Calculated properties

Within DFT (r2SCAN), orthorhombic Sc6Fe2In (Immm) is found to have a bulk modulus B_0 of 67 GPa.

triclinic Sc4Zr3O12 (P-1) was studied in DFT (r2SCAN), where its bulk modulus B_0 equals 193 GPa.